DFT results

[WC] RhTaGe (Pnma), (010) surface plane, 5.7 Å thick: work function Φ = 4.52 eV
[HSE06] AgCa2 (Pnma), (110) surface plane, 3.5 Å thick: work function Φ = 2.68 eV
[HSE12] CuAl (P2_1/m), (010) surface plane, 11.9 Å thick: work function Φ = 4.65 eV
[HSE06] Pt2ZnSi2 (C2/m), (110) surface, 12.4 Å film (remark: doubtful: the cells may differ in a second way, such as a distortion that only some of them made, so their differences needn't come from the stated change): work function Φ = 4.74 eV
[LDA] Co4NiAl5 (P4/mmm), (110) surface, 6.0 Å film: work function Φ = 4.94 eV
[r²SCAN] HfZr2Ti2N5 (I4mm), (110) surface, 6.6 Å film: work function Φ = 2.23 eV
[MGGAC] Ni2YMgSi2 (P-3m1), (11-20) surface plane, 8.1 Å thick: work function Φ = 4.23 eV
[vdW-DF-cx] CrV3 (Immm), (010) surface plane, 8.3 Å thick: work function Φ = 4.43 eV
[HSE06] La4HfAs5 (I4), (100) surface, 9.4 Å film: work function Φ = 3.09 eV
[r²SCAN] Ta2Te2Se, neutral V_{Te} defect (site 1 of 2) in a sheet, 30-atom simulation cell: work function Φ = 4.79 eV
[r²SCAN] GaV3C (Cmcm), (110) surface plane, 5.7 Å thick: work function Φ = 3.67 eV
[HSE06] Ta3TiVC5 (I4mm), (110) surface, 8.7 Å film: work function Φ = 3.63 eV